Simulation summary

formula; space group; theory; first-neighbor distance r(Zn–Zn) [Å]; NN Zn–Al separation [Å]; NN Zn–Ga separation [Å]
Zn8GaAl2; C2/m; r²SCAN; 2.70; 2.73; 2.76